In the lab, BN (cubic, F-43m) shows an electron affinity of -0.3 eV. HSE06@PBE predicts that a (110) slab of boron nitride [F$\bar{4}$3m] (film thickness 7.7 Å) has an electron affinity (EA) of 3.61 eV. GGA-PBE gives the (111) surface of CaF2 [Fm-3m] (9.4 Å film) an electron affinity (EA) of 1.31 eV. GGA-PBE predicts that the (110) surface of CsRbSnBr6 [F-43m] (11.8 Å film) has an electron affinity (EA) of 5.08 eV. HSE gives the (100) surface of Mg2SnSiN4 [I-4] (11.8 Å film) an electron affinity (EA) of 5.02 eV. PW91 gives a (010) slab of hafnium silicate [Cmmm] (film thickness 13.0 Å) an electron affinity (EA) of 5.70 eV. DFT-LDA gives a (11$\bar{2}$0) slab of magnesium metagermanate ilmenite (film thickness 7.4 Å) an electron affinity (EA) of 4.63 eV. HSE06@PBE gives the (110) surface of AgInTe2 [I-42d] (6.8 Å film) an electron affinity (EA) of 4.10 eV. r²SCAN predicts that a (11$\bar{2}$0) slab of GaAlPSb [R3m] (film thickness 6.3 Å) has an electron affinity (EA) of 4.87 eV.